Calculated properties

wurtzite aluminium nitride (P6_3mc), Re_Al center, total magnetic moment 1 μB for q = -1 and 0 μB for q = -2, metastable configuration at q = -1; HSE06 (remark: such values missed their lab check); relaxation energy (charge -1, from the geometry of charge -2) 0.84 eV; Huang Rhys factor (charge -1, from the geometry of charge -2) 27; effective phonon energy (charge -1, along the -1/-2 configuration coordinate) 25 meV; relaxation energy (charge -2, from the geometry of charge -1) 0.86 eV; Huang Rhys factor (charge -2, from the geometry of charge -1) 27; effective phonon energy (charge -2, along the -1/-2 configuration coordinate) 26 meV
wurtzite gallium(III) nitride (P6_3mc), Ta_i center, μ_tot(q = +3) = 0 μB, μ_tot(q = +2) = 1 μB; DD-r2SCAN (remark: the same atoms are lower as another defect; such values missed their lab check); relaxation energy (charge +3, from the geometry of charge +2) 0.67 eV; Huang Rhys factor (charge +3, from the geometry of charge +2) 28; effective phonon energy (charge +3, along the +3/+2 configuration coordinate) 20 meV; relaxation energy (charge +2, from the geometry of charge +3) 0.65 eV; Huang Rhys factor (charge +2, from the geometry of charge +3) 37; effective phonon energy (charge +2, along the +3/+2 configuration coordinate) 14 meV
β-Si3N4 (P63/m), Hf on Si's site next to Mg on Si's site, net spin 1 μB at charge -1 and 0 μB at charge -2; DD-r2SCAN (remark: such values missed their lab check); relaxation energy (charge -1, from the geometry of charge -2) 0.85 eV; Huang Rhys factor (charge -1, from the geometry of charge -2) 14; effective phonon energy (charge -1, along the -1/-2 configuration coordinate) 50 meV; relaxation energy (charge -2, from the geometry of charge -1) 0.93 eV; Huang Rhys factor (charge -2, from the geometry of charge -1) 15; effective phonon energy (charge -2, along the -1/-2 configuration coordinate) 55 meV
rutile stannic oxide (P4_2/mnm), In_Sn center, μ_tot(q = 0) = 1 μB, μ_tot(q = -1) = 0 μB; HISS (remark: such values missed their lab check); relaxation energy (charge 0, from the geometry of charge -1) 1.34 eV; Huang Rhys factor (charge 0, from the geometry of charge -1) 43; effective phonon energy (charge 0, along the 0/-1 configuration coordinate) 27 meV; relaxation energy (charge -1, from the geometry of charge 0) 1.43 eV; Huang Rhys factor (charge -1, from the geometry of charge 0) 42; effective phonon energy (charge -1, along the 0/-1 configuration coordinate) 30 meV
zinc-blende indium(III) phosphide (F-43m), W_In center, μ_tot(q = +1) = 2 μB, μ_tot(q = 0) = 1 μB; r²SCAN (remark: such values missed their lab check); relaxation energy (charge +1, from the geometry of charge 0) 0.08 eV; Huang Rhys factor (charge +1, from the geometry of charge 0) 4.1; effective phonon energy (charge +1, along the +1/0 configuration coordinate) 17 meV; relaxation energy (charge 0, from the geometry of charge +1) 0.09 eV; Huang Rhys factor (charge 0, from the geometry of charge +1) 4.1; effective phonon energy (charge 0, along the +1/0 configuration coordinate) 17 meV
anatase (titania), Ni_Ti center, μ_tot(q = -1) = 1 μB, μ_tot(q = -2) = 2 μB; DD-r2SCAN (remark: from an extrapolated curve; such values missed their lab check); relaxation energy (charge -1, from the geometry of charge -2) 1.22 eV; Huang Rhys factor (charge -1, from the geometry of charge -2) 20
BN (F-43m, no. 216), zinc incorporated on the boron sublattice, net spin 2 μB at charge +1 and 1 μB at charge 0; r²SCAN (remark: one charge would lose its carrier to a band; depends on the cell's size; such values missed their lab check); relaxation energy (charge +1, from the geometry of charge 0) 0.23 eV; Huang Rhys factor (charge +1, from the geometry of charge 0) 1.9; effective phonon energy (charge +1, along the +1/0 configuration coordinate) 77 meV; relaxation energy (charge 0, from the geometry of charge +1) 0.23 eV; Huang Rhys factor (charge 0, from the geometry of charge +1) 1.9; effective phonon energy (charge 0, along the +1/0 configuration coordinate) 84 meV
InGaZnO4 (P2/m), Mg on Zn's site next to a vacancy of In, with its cations ordered, on the In site with 6 O neighbours at a mean 2.19 Å, net spin 2 μB at charge -1 and 1 μB at charge -2; r²SCAN (remark: the same atoms are lower as another defect; from an extrapolated curve; such values missed their lab check); relaxation energy (charge -1, from the geometry of charge -2) 0.34 eV; Huang Rhys factor (charge -1, from the geometry of charge -2) 7.4
monoclinic hafnium dioxide, V_O-Lu_Hf associate, O site with 3 Hf ligands, mean bond length 2.08 Å, net spin moment 0 μB when the charge is +1 and 1 μB when it is 0, metastable geometry at charge 0; r²SCAN (remark: such values missed their lab check); relaxation energy (charge +1, from the geometry of charge 0) 1.23 eV; Huang Rhys factor (charge +1, from the geometry of charge 0) 42; effective phonon energy (charge +1, along the +1/0 configuration coordinate) 25 meV; relaxation energy (charge 0, from the geometry of charge +1) 1.23 eV; Huang Rhys factor (charge 0, from the geometry of charge +1) 40; effective phonon energy (charge 0, along the +1/0 configuration coordinate) 26 meV
quartz (silicon dioxide) (P3_221), Li_i-N_O associate, total magnetic moment 1 μB for q = -1 and 0 μB for q = -2, metastable configuration at q = -1; HISS (remark: one charge is never the lowest (negative U); the pair isn't bound at some charges; such values missed their lab check); relaxation energy (charge -1, from the geometry of charge -2) 2.35 eV; relaxation energy (charge -2, from the geometry of charge -1) 2.69 eV
beta-gallia (C2/m), V_O-Hf_Ga associate, Ga site with 6 O neighbours at a mean 2.00 Å and O site with 3 Ga neighbours at a mean 1.87 Å, magnetic moment 1 μ_B at q = +2 and 0 μ_B at q = +1, metastable configuration at q = +2; r²SCAN (remark: one charge is never the lowest (negative U); the pair isn't bound at some charges; from an extrapolated curve; such values missed their lab check); relaxation energy (charge +2, from the geometry of charge +1) 1.12 eV; Huang Rhys factor (charge +2, from the geometry of charge +1) 42
zinc-blende cadmium(II) telluride, H_i center, μ_tot(q = 0) = 1 μB, μ_tot(q = -1) = 0 μB; DD-r2SCAN (remark: one charge is never the lowest (negative U); from an extrapolated curve; such values missed their lab check); relaxation energy (charge -1, from the geometry of charge 0) 1.69 eV
corundum (aluminium oxide), N_O center, μ_tot(q = +1) = 0 μB, μ_tot(q = 0) = 1 μB; r²SCAN (remark: the spin is unsure; a lower electronic state was found; such values missed their lab check); relaxation energy (charge +1, from the geometry of charge 0) 1.14 eV; relaxation energy (charge 0, from the geometry of charge +1) 4.54 eV
diamond-cubic germanium, Ag_Ge center; HSE06 (remark: an unsure finite-size correction; unreliable, as a larger cell changes the relaxation energy greatly; this method missed its lab check on levels); relaxation energy (electron capture at charge 0) 0.15 eV
cubic yttrium(III) oxide, Zn_Y center, 6-fold O-coordinated Y site, mean distance 2.28 Å, total magnetic moment 1 μB for q = 0 and 0 μB for q = -1; r²SCAN (remark: the same atoms are lower as another defect; from an extrapolated curve; such values missed their lab check); relaxation energy (charge 0, from the geometry of charge -1) 0.64 eV; Huang Rhys factor (charge 0, from the geometry of charge -1) 16
2H-tungsten(IV) selenide (P6_3/mmc), Re_W center, μ_tot(q = +1) = 0 μB, μ_tot(q = 0) = 1 μB; HISS (remark: such values missed their lab check); relaxation energy (charge +1, from the geometry of charge 0) 0.33 eV; Huang Rhys factor (charge +1, from the geometry of charge 0) 22; effective phonon energy (charge +1, along the +1/0 configuration coordinate) 15 meV; relaxation energy (charge 0, from the geometry of charge +1) 0.25 eV; Huang Rhys factor (charge 0, from the geometry of charge +1) 17; effective phonon energy (charge 0, along the +1/0 configuration coordinate) 14 meV
hafnium zirconate (Pc), H_i-C_O associate, on the O sublattice with 2 Hf and 2 Zr neighbours, average bond length 2.19 Å, total magnetization 1 μB for q = 0 and 0 μB for q = -1, in a metastable structure at q = 0; r²SCAN (remark: one charge is never the lowest (negative U); such values missed their lab check); relaxation energy (charge 0, from the geometry of charge -1) 0.95 eV; Huang Rhys factor (charge 0, from the geometry of charge -1) 27; effective phonon energy (charge 0, along the 0/-1 configuration coordinate) 28 meV; relaxation energy (charge -1, from the geometry of charge 0) 1.02 eV; Huang Rhys factor (charge -1, from the geometry of charge 0) 28; effective phonon energy (charge -1, along the 0/-1 configuration coordinate) 30 meV
cubic diamond (carbon), Tc_C center, μ_tot(q = 0) = 1 μB, μ_tot(q = -1) = 0 μB; r²SCAN (remark: such values missed their lab check); relaxation energy (charge 0, from the geometry of charge -1) 0.03 eV; Huang Rhys factor (charge 0, from the geometry of charge -1) 0.36; effective phonon energy (charge 0, along the 0/-1 configuration coordinate) 90 meV; relaxation energy (charge -1, from the geometry of charge 0) 0.03 eV; Huang Rhys factor (charge -1, from the geometry of charge 0) 0.37; effective phonon energy (charge -1, along the 0/-1 configuration coordinate) 93 meV
antiferrodistortive strontium titanium oxide, Al_Ti center, μ_tot(q = 0) = 1 μB, μ_tot(q = -1) = 0 μB; DD-r2SCAN (remark: one charge is never the lowest (negative U); depends on the cell's size; may include a distortion of the host itself; from an extrapolated curve; such values missed their lab check); relaxation energy (charge 0, from the geometry of charge -1) 1.02 eV; Huang Rhys factor (charge 0, from the geometry of charge -1) 29
diamond cubic elemental silicon, Te_Si-Ge_Si associate, μ_tot(q = +2) = 0 μB, μ_tot(q = +1) = 1 μB; DD-r2SCAN (remark: such values missed their lab check); relaxation energy (charge +2, from the geometry of charge +1) 0.03 eV; Huang Rhys factor (charge +2, from the geometry of charge +1) 0.89; effective phonon energy (charge +2, along the +2/+1 configuration coordinate) 34 meV; relaxation energy (charge +1, from the geometry of charge +2) 0.03 eV; Huang Rhys factor (charge +1, from the geometry of charge +2) 0.87; effective phonon energy (charge +1, along the +2/+1 configuration coordinate) 32 meV
zinc-blende SiGe (F-43m), interstitial H next to interstitial O, an ordered alloy, net spin 0 μB at charge +1 and 1 μB at charge 0, in a metastable form at charge 0; HISS (remark: one charge is never the lowest (negative U); one charge would lose its carrier to a band; depends on the cell's size; such values missed their lab check); relaxation energy (charge +1, from the geometry of charge 0) 0.02 eV; Huang Rhys factor (charge +1, from the geometry of charge 0) 1.0; effective phonon energy (charge +1, along the +1/0 configuration coordinate) 19 meV; relaxation energy (charge 0, from the geometry of charge +1) 0.01 eV; Huang Rhys factor (charge 0, from the geometry of charge +1) 0.88; effective phonon energy (charge 0, along the +1/0 configuration coordinate) 15 meV
zinc-blende aluminium arsenide, Al_As center, μ_tot(q = 0) = 2 μB, μ_tot(q = -1) = 1 μB; HSE06 (remark: such values missed their lab check); relaxation energy (charge 0, from the geometry of charge -1) 0.31 eV; Huang Rhys factor (charge 0, from the geometry of charge -1) 17; effective phonon energy (charge 0, along the 0/-1 configuration coordinate) 17 meV; relaxation energy (charge -1, from the geometry of charge 0) 0.29 eV; Huang Rhys factor (charge -1, from the geometry of charge 0) 16; effective phonon energy (charge -1, along the 0/-1 configuration coordinate) 17 meV
rutile GeO2 (P42/mnm), N on O's site, net spin 0 μB at charge +5 and 1 μB at charge +4, in a metastable form at charge +5; HSE06 (remark: it has rearranged away from the named sites; the same atoms are lower as another defect; an unsure charge correction; such values missed their lab check); relaxation energy (charge +5, from the geometry of charge +4) 1.55 eV; Huang Rhys factor (charge +5, from the geometry of charge +4) 35; effective phonon energy (charge +5, along the +5/+4 configuration coordinate) 39 meV; relaxation energy (charge +4, from the geometry of charge +5) 1.70 eV; Huang Rhys factor (charge +4, from the geometry of charge +5) 37; effective phonon energy (charge +4, along the +5/+4 configuration coordinate) 41 meV
zinc-blende gallium(III) arsenide, Na_Ga center, μ_tot(q = -1) = 1 μB, μ_tot(q = -2) = 0 μB; HISS (remark: from an extrapolated curve; such values missed their lab check); relaxation energy (charge -1, from the geometry of charge -2) 0.29 eV; Huang Rhys factor (charge -1, from the geometry of charge -2) 24